Computed values

Crystal  Method  Result
PtTeS on WSeS  HSE06 with r2SCAN's spin-orbit shift  theoretical energy gap of WSeS 1.90 eV; theoretical energy gap of PtTeS 1.23 eV
WS2/HfSe2 heterobilayer  HSE06 with r2SCAN's spin-orbit shift  theoretical energy gap of HfSe2 1.13 eV; theoretical energy gap of WS2 2.04 eV